Simulation summary

We ran ωB97X-D3(BJ) on gaseous SbFBr2 (name: dibromofluoroantimony) and found that its Sb-F internuclear distance is 1.902 Å, its center-to-ligand Sb-Br separation is 2.462 Å, its ∠Br–Sb–Br is 98 ° and its Br-Sb-F bond angle is 96 °.